compound; symmetry; case; theory; remark; result
tetragonal Pt5AlSn; P4/mmm, no. 123; Sn_Pt (q = 0) center (11-fold site), 28-atom cell; rSCAN; -; mean density of states in a window of roughly ±0.4 eV centred on EF 0.246 states/eV per atom
tetragonal HfZr2Zn3; P4/mmm, no. 123; Zr_Hf (q = 0) center, 24-atom cell, from the pure elements; r²SCAN-L; doubtful: it includes the strain energy of another functional's geometry; E_form -0.16 eV
cubic SnZn3S4; P-43m, no. 215; -; PBEsol; doubtful: the gap is so narrow that the bands may be inverted; hole conductivity effective mass (directional harmonic mean) 0.753 m_e
Ta2RuCo3Ni2; Cmmm; -; rev-vdW-DF2; -; "mean density of states in a window of roughly ±0.4 eV centred on EF 0.829 states/eV per atom; DOS spin polarization near EF -26.78 %; largest local spin magnetic moment μ_spin 0.678 Bohr magnetons"
tetragonal Sc5SiS4; I4/m, no. 87; Ni_Si center, 1 in 4; r²SCAN+rVV10; -; energy of substitution 1.10 eV
trigonal Al4N2PAs; P3m1, no. 156; V_N (q = 0) center (site 2 of 2), 32-atom cell, from the pure elements; r²SCAN; -; E_form 3.91 eV
tetragonal MnAg3S4 (1 0 0) surface; I-42m, no. 121; 14.0 Å film; HSE06; -; magnetic moment per atom 0.25 μ_B/atom
tetragonal Cs2SnCl3Br; I4mm, no. 107; -; PBEsol; -; "hole conductivity effective mass (directional harmonic mean) 0.191 m_e; G_Hill 6.98 GPa; isotropic Young's modulus in the Voigt–Reuss–Hill (VRH) scheme 18.51 GPa; elastic constant C11 42.12 GPa; elastic constant C12 5.48 GPa"
trigonal Nb4Ga2BC; P-31m, no. 162; -; SevenNet-l3i5 (machine-learned potential); -; "speed of sound (shear waves, polycrystal) 2.940 km/s; ΘD (elastic) 397.5 K"
hexagonal Zr5InPb3; P63/mcm, no. 193; Hg_In center, 1 in 4; r²SCAN+SOC; doubtful: it includes the strain energy of another functional's geometry; energy of substitution -0.03 eV
tetragonal SrMg2PtGa; I4mm, no. 107; -; SevenNet-0 (machine-learned potential); -; "elastic constant C44 11.12 GPa; Poisson's ratio from the Hill-averaged bulk and shear moduli 0.369; longitudinal sound velocity vl (polycrystalline) 3.135 km/s; speed of sound (shear waves, polycrystal) 1.430 km/s; ΘD (elastic) 167.1 K"
zircon-type LuCrO4; -; V_Cr (q = 0) center, 36-atom cell, from the pure elements; r²SCAN; -; E_form 10.75 eV
K2ScInO4; P2/m; -; TPSS; -; calculated energy gap 3.10 eV
orthorhombic BaZnGa; Pnma, no. 62; -; HSE06; -; mean density of states in a window of roughly ±0.4 eV centred on EF 0.581 states/eV per atom
trigonal Ti2MoC2Si; P3m1, no. 156; Ge_Si center (6-fold site), 1 in 8; HSE06; doubtful: the cells may differ in a second way, such as a distortion that only some of them made, so their differences needn't come from the stated change; energy of substitution 0.08 eV
trigonal Ta2VO6; P-31m, no. 162; -; TASK; doubtful; electron effective mass 1.08 m_e
monoclinic Ga2Al3As5 (0 1 0) surface; Cm, no. 8; 6.0 Å film; vdW-DF3-opt2; -; E_vac − E_CBM 5.05 eV
Ru2CuAl3; -; (010)-oriented slab, about 12 Å thick ({110} on the underlying cubic axes), with Ir for the outermost Ru; r²SCAN; -; calculated energy gap 0.00 eV
TaVFe4; F-43m; neutral Ta vacancy, 24-atom cell, from the pure elements; MACE-MPA-0 (machine-learned potential); -; E_form 3.62 eV
TiNiP; Pnma; Pt substituting for Ni, 1 in 8; PBEsol; -; mean density of states in a window of roughly ±0.4 eV centred on EF 0.661 states/eV per atom
Ba2GeTe5; Cm; -; PBEsol; -; "cell length a 8.756 Å; b-axis length 11.21 Å; c lattice constant 7.279 Å"
cubic BaPdGe; P213, no. 198; -; r²SCAN+D3(BJ); -; formation energy -0.82 eV/atom
tetragonal Sr2Pt3GaSi4; P-4m2, no. 115; Ga_Si (q = 0) center (site 2 of 3), 30-atom cell; r²SCAN; -; mean density of states in a window of roughly ±0.4 eV centred on EF 0.362 states/eV per atom
monoclinic BaAgAuSnSe4; C2, no. 5; -; PET-OMat-S (machine-learned potential); -; average volume per atom 30.1 Å³/atom